First-principles data

crystal & case & functional & remark & result \\
\hline
methyl-terminated amorphous SiO$_2$ with residual OH (2.8 Si-CH$_3$ and 1.4 OH per nm²), a model of SiOCH & reaction OH* + PhPO3H2 → C6H6O3P* + H2O (PhPO3H2 = phenylphosphonic acid), simulation cell cross-section 1.45 nm² & ωB97M-V//r2SCAN+rVV10 & r2SCAN+rVV10 missed its lab check on barriers; a higher saddle may lie on the way; one patch of a glass that a learned potential made; the slab may have a lower form & E$_a$ from the adsorbed state 0.98 eV; apparent barrier (transition state vs. separated reactants) -0.48 eV \\
TiN (100), bare & reaction ZrCp(NMe2)3 → Zr(NMe2)3* + C5H5* (ZrCp(NMe2)3 = (cyclopentadienyl)tris(dimethylamido)zirconium), cell footprint 1.16 nm², gas pressure set to 10 Pa & transition-state theory on optB88-vdW//r2SCAN+rVV10 & r2SCAN+rVV10 missed its lab check on sticking probabilities; crowded by its periodic images; from a constrained structure, not a true saddle; the product can fall back, so it assumes a further step that takes 1 s; with estimated vibrations & log10 of the site-normalized net reaction rate in s⁻¹ at 150 °C, with competing channels neglected -0.5; log10 of the site-normalized net reaction rate in s⁻¹ at 250 °C, with competing channels neglected 0.1; log10 of the site-normalized net reaction rate in s⁻¹ at 350 °C, with competing channels neglected -1.8; log10 of the site-normalized net reaction rate in s⁻¹ at 450 °C, with competing channels neglected -4.0 \\
pristine W(110) & tetrakis(dimethylamido)hafnium adsorbed on a full inhibitor layer of FC6H4NH2 (bound by FC6H4NH2 → C6H5NF* + ½ H2; 2.7 per nm²), less one molecule per cell,, simulation cell cross-section 1.48 nm² & transition-state theory on rev-vdW-DF2//r2SCAN+rVV10 & not checked against measurements; with estimated vibrations & common logarithm of k$_{des}$ in s⁻¹ for the molecularly adsorbed species leaving intact at 150 °C 12.3 \\
β-Si3N4(0001) with 6.0 OH and 6.0 NH per nm², carrying the product of O-H* + Ru(EtCp)(dmpd) → O-Ru(EtCp)* + Hdmpd & H2 adsorbed, cell footprint 1.50 nm², gas pressure set to 10 Pa & transition-state theory on HSE06-D3(BJ)//r2SCAN+rVV10 & not checked against measurements; includes a rearrangement of the surface; the reference surface relaxed to a lower form; the slab has a lower form & base-10 logarithm of the equilibrium fractional coverage of the intact adsorbate at 250 °C, without reactions -5.2 \\
a-Al$_2$O$_3$ (F coverage: 7.2 nm⁻²) & reaction Ru(tmm)(CO)3 → Ru(tmm)(CO)2* + CO (Ru(tmm)(CO)3 = tricarbonyl(trimethylenemethane)ruthenium) at a full inhibitor layer of aniline (bound by aniline → aniline*; 0.9 per nm²), simulation cell cross-section 1.11 nm² & HSE06-D3(BJ)//r2SCAN+rVV10 & not checked against measurements; an unconfirmed saddle; one patch of a glass that a learned potential made; the slab has a lower form & apparent barrier (transition state vs. separated reactants) 1.13 eV; E$_a$ from the adsorbed state 1.86 eV; ΔE$_{TS}$ = E$_{TS}$(with inhibitor) − E$_{TS}$(without inhibitor), best site on each surface 0.52 eV \\
amorphous HfO$_2$ with 6.7 OH per 100 Å² of surface & tetrakis(ethylmethylamido)hafnium adsorbed on a full inhibitor layer of ethanol (bound by EtOH + OH* → C2H5O* + H2O; 5.9 per nm²), simulation cell cross-section 1.19 nm² & transition-state theory on r2SCAN+rVV10 & not checked against measurements; crowded by its periodic images; one patch of a glass that a learned potential made; with estimated vibrations & Arrhenius parameter E$_a$ of molecular desorption at 250 °C 0.83 eV; log10 of the desorption prefactor of the molecularly adsorbed species in s⁻¹ at 250 °C 20.4; common logarithm of k$_{des}$ in s⁻¹ for the molecularly adsorbed species leaving intact at 150 °C 10.6; common logarithm of k$_{des}$ in s⁻¹ for the molecularly adsorbed species leaving intact at 250 °C 12.5 \\
Ge(100)-2×1:H, with a single H on every dimer atom & reaction PH2(tBu) → PH2* + tBu* (PH2(tBu) = (tert-butyl)phosphine), cell footprint 1.28 nm², gas pressure set to 10 Pa & transition-state theory on HSE06-D3(BJ)//r2SCAN+rVV10 & r2SCAN+rVV10 missed its lab check on sticking probabilities; a higher saddle may lie on the way; a lower path may exist; with estimated vibrations & log10 of the site-normalized net reaction rate in s⁻¹ at 150 °C, with competing channels neglected -34.4; log10 of the site-normalized net reaction rate in s⁻¹ at 250 °C, with competing channels neglected -27.8; log10 of the site-normalized net reaction rate in s⁻¹ at 350 °C, with competing channels neglected -23.4; log10 of the site-normalized net reaction rate in s⁻¹ at 450 °C, with competing channels neglected -20.3 \\
pristine Co(0001) & reaction C2H5O* + H2O → EtOH + OH* at a full inhibitor layer of ethanol (bound by EtOH → C2H5O* + ½ H2; 5.4 per nm²), simulation cell cross-section 1.47 nm² & rev-vdW-DF2//r2SCAN+rVV10 & r2SCAN+rVV10 missed its lab check on layers' densities and losses; the top comes before the co-reactant splits & apparent barrier (transition state vs. separated reactants) 0.25 eV \\
pristine Cu(111) & HfCl4 adsorbed on a full inhibitor layer of isopropanol (bound by iPrOH → C3H7O* + ½ H2; 3.4 per nm²), simulation cell cross-section 1.48 nm² & optB88-vdW//r2SCAN+rVV10 & not checked against measurements; the adsorbed precursor has a lower state, perhaps behind a barrier & E$_{ads}$ of the molecule (negative = bound) -0.59 eV \\
pristine Ru(0001) & reaction Ru(acac)3 → C15H20O6Ru* + H* (by C-H scission; Ru(acac)3 = tris(acetylacetonato)ruthenium) at a full inhibitor layer of acetic acid (bound by AcOH → C2H3O2* + ½ H2; 7.6 per nm²), simulation cell cross-section 1.57 nm² & optB88-vdW//r2SCAN+rVV10 & not checked against measurements; a product has no bond to the surface, and might desorb; the inhibitors move aside, over an unknown barrier & ΔE$_{rxn}$ (separated reactants → adsorbed products) 0.63 eV \\
bare Mo(110) & reaction [C4H9S]* + Ta(NtBu)(NMe2)3 → NMe2* + [C4H9S]Ta(NtBu)(NMe2)2 (Ta(NtBu)(NMe2)3 = (tert-butylimido)tris(dimethylamido)tantalum) at a full inhibitor layer of butanethiol (bound by BuSH → C4H9S* + ½ H2; 5.9 per nm²), less one molecule per cell,, 1.54 nm² cell, gas at 10 Pa & transition-state theory on optB88-vdW//r2SCAN+rVV10 & not checked against measurements; a structure isn't fully relaxed; a surface atom is drawn up, over an unknown barrier; from a constrained structure, not a true saddle; its electronic state is in doubt; with estimated vibrations & decadic logarithm of the rate coefficient in s⁻¹ for reaction out of the adsorbed state at 250 °C -50.6 \\
model of the native oxide film on cobalt, wurtzite CoO(0001) with bridging OH at a surface density of 5.7 nm⁻² & H2 adsorbed on a full inhibitor layer of ethanol (bound by EtOH + OH* → C2H5O* + H2O; 5.7 per nm²), simulation cell cross-section 1.40 nm² & r2SCAN+rVV10 & this method missed its lab check on layers' densities and losses; includes a rearrangement of the surface; the reference surface relaxed to a lower form & E$_{ads}$ of the molecule (negative = bound) -0.04 eV \\